{"formula": "Si(100)-(2×1), with one OH and one H on each dimer, and every OH on the same side of the row", "case": "band of the Hf-O stretch of O bonded to Hf and Si (mixed with the motion of the slab's own bonds; Si-O stretch of O bonded to Hf and Si; one mode per cell) at the reacting site after the step O-H* + Hf(NEtMe)4 → O-Hf(NEtMe)3* + HNEtMe, 1.2 nm² cell", "xc": "r2SCAN+rVV10", "remark": "not checked against measurements; the product may have lower forms", "infrared intensity (per cell, field normal to the surface) [km/mol]": 8.3}
{"formula": "(101) surface of α-cristobalite SiO2 with 4.9 Q³ silanols/nm²", "case": "band of the skeletal bend at N bonded to two C and Mo (mixed with the skeletal bend at Mo bonded to three N and O; torsion of CH3 bonded to N; one mode per cell) at the reacting site before the step O-Mo(NMe2)3* → O-MoH(NMe2)2* + MeN=CH2 (earlier: Mo(NMe2)4 binds at O-H and loses NMe2 as HNMe2), 1.6 nm² surface cell", "xc": "PBEsol", "remark": "not checked against measurements; less sure, as it couples to atoms that were held; rough, from few k-points", "infrared intensity (per cell, summed over both in-plane directions) [km/mol]": 20}
{"formula": "amorphous InGaZnO4 with 6.9 OH/nm²", "case": "band of the O-H stretch of weakly hydrogen-bonded OH bonded to Ga (one mode per cell) at the reacting site after the step O-HfCl3* + H2O → O-HfCl2(OH)* + HCl (earlier: HfCl4 binds at O-H and loses Cl as HCl), 1.2 nm² surface cell", "xc": "PBEsol", "remark": "not checked against measurements; one small patch, and a learned potential made the glass; other bonds also changed, which the equation doesn't show; the product may have lower forms", "infrared intensity (per cell, field normal to the surface) [km/mol]": 29}
{"formula": "hydroxylated monoclinic HfO2(001), with 7.6 bridging OH per nm²", "case": "band of the bend of OH bonded to two Hf (mixed with the antisymmetric Hf-O stretch of O bonded to three Hf; the 4th highest in wavenumber of 4 such; one mode per cell) at the reacting site before the step O-H* + (O)2HfCl2* → (O)3HfCl* + HCl (earlier: HfCl4 binds at O-H and loses Cl as HCl, then the grafted group loses Cl as HCl to another O-H; one surface proton had also moved), 1.1 nm² cell", "xc": "r2SCAN+rVV10", "remark": "not checked against measurements; less sure, as it couples to atoms that were held", "infrared intensity (per cell, field normal to the surface) [km/mol]": 13}
{"formula": "hydroxylated α-Al2O3(0001) with a bridging OH density of 15.3 nm⁻²", "case": "band of the bend of OH bonded to two Al (the highest in wavenumber of 3 such; one mode per cell) at the reacting site before the step O-H* + SiPh(OMe)3 → O-SiPh(OMe)2* + MeOH, 1.4 nm² surface cell", "xc": "PBEsol", "remark": "not checked against measurements; rough, from few k-points", "infrared intensity (per cell, summed over both in-plane directions) [km/mol]": 37}
{"formula": "β-Si3N4(10-10) with 4.5 NH2 and 4.5 NH per nm²", "case": "band of the scissor of NH2 bonded to Si (the lower in wavenumber of 2 such; one mode per cell) at the reacting site after the step N-H* + Hf(NMe2)4 → N-Hf(NMe2)3* + HNMe2, 1.3 nm² cell", "xc": "r2SCAN+rVV10", "remark": "not checked against measurements; the product may have lower forms", "infrared intensity (per cell, field normal to the surface) [km/mol]": 15}
{"formula": "hydroxylated hexagonal La2O3(0001), with 10.0 OH per nm²", "case": "band of the O-H stretch of weakly hydrogen-bonded OH bonded to three La (the lower in wavenumber of 2 such; one mode per cell) at the reacting site before the step O-H* + HfCl4 → O-HfCl3* + HCl, 1.2 nm² cell", "xc": "PBEsol", "remark": "not checked against measurements; one of several forms of this termination; rough, from few k-points", "infrared intensity (per cell, summed over both in-plane directions) [km/mol]": 60}
{"formula": "bare (111)-oriented Ir", "case": "band of the symmetric C-H stretch of CH2 bonded to C and Ir (one mode per cell) at the reacting site after the step Ru(EtCp)2 → C14H17Ru* + H* (Ru(EtCp)2 dissociates at a C-H bond of an ethyl's CH3), 1.0 nm² surface cell", "xc": "rev-vdW-DF2", "remark": "not checked against measurements; the product may have lower forms", "infrared intensity (per cell, field normal to the surface) [km/mol]": 0.0}
{"formula": "Ru(0001), with a quarter layer of O in hcp hollows (2×2)", "case": "band of the rock of CH3 bonded to C (mixed with the twist of CH2 bonded to C and Zn; the highest in wavenumber of 4 such; one mode per cell) at the reacting site after the step ZnEt2 → ZnEt* + Et*, 1.0 nm² surface cell", "xc": "rev-vdW-DF2", "remark": "not checked against measurements; the product may have lower forms", "infrared intensity (per cell, field normal to the surface) [km/mol]": 0.0}
{"formula": "bare (110)-oriented Mo", "case": "band of the O-H stretch of OH bonded to three Mo (one mode per cell) at the reacting site after the step H2O → OH* + H* (H2O dissociates at a bond to H), 1.1 nm² surface cell", "xc": "r2SCAN+rVV10", "remark": "not checked against measurements; the product may have lower forms", "infrared intensity (per cell, field normal to the surface) [km/mol]": 45}
{"formula": "GaN(0001), with OH on three in four of the top Ga atoms and H2O on the rest", "case": "band of the Ga-O stretch of OH2 bonded to Ga (mixed with the torsion of OH bonded to Ga; 4 modes per cell), 1.0 nm² cell", "xc": "r2SCAN+rVV10", "remark": "not checked against measurements; the slab has an unscreened polarization field", "infrared intensity (per cell, field normal to the surface) [km/mol]": 17}
{"formula": "bare AlAs(110)", "case": "band of the C-C stretch of CH3 bonded to C (the lower in wavenumber of 2 such; one mode per cell) at the reacting site after the step AsH2C(CH3)3(g) → AsHC(CH3)3* + H* (at two bonded surface atoms (bare Al and bare As)), 1.4 nm² surface cell", "xc": "rev-vdW-DF2", "remark": "not checked against measurements; the product may have lower forms", "infrared intensity (per cell, field normal to the surface) [km/mol]": 0.7}